Simulation summary

r²SCAN gives In diffusion along the Σ11 (113)[1-10] symmetric tilt grain boundary in fcc Cu (remark: this method missed its lab check) a segregation energy from its most stable site in bulk Cu (negative if bound) of -0.38 eV.